DFT results

compound	symmetry	system	method	workfunction [eV]
ZrSiSe	P4/nmm, No. 129	(001)-oriented surface, terminated by Se over Zr	r2SCAN	4.85
DyRh₃B₂	P6/mmm, No. 191	(0001)-oriented surface, terminated by DyB₂ over 3 Rh	r2SCAN	2.70
ZrMnGe	Pnma	(001) surface, ending in Ge over Zr	r2SCAN	3.79
ordered Zr₀.₅Ti₀.₅N	P4/mmm, No. 123	(100)-oriented surface, terminated by a half layer of ZrN over TiN	r2SCAN	1.97
SrAu2Al3	C2/m	(001) surface, ending in Sr over Au	r2SCAN	2.63
Pr₃AlN	Pm3̄m, No. 221	(111)-oriented surface, terminated by a half layer of N over Pr₃Al	r2SCAN+rVV10	3.55
La3Ga5TaO14	P321	(10-10) surface, ending in O over GaO	r2SCAN	3.29
Ta7Fe6	R-3m	(10-11) surface, ending in half a plane of Ta over Ta and Fe	r2SCAN	4.05
Eu2CdAs2	Cmc21	(001) surface, ending in Eu over Eu and As	r2SCAN+rVV10	2.64
Ti₂Pt₂GaSb	I4̄2d, No. 122	(001)-oriented surface, terminated by 2 Pt over Ti₂GaSb	r2SCAN	4.41
Cr₂GeS₄	Fd3̄m, No. 227	(111)-oriented surface, terminated by a half layer of Cr over Ge	r2SCAN	4.57
BeZnGe₂As₄	I4̄2m, No. 121	(101)-oriented surface, terminated by a half layer of As over Zn	r2SCAN	5.07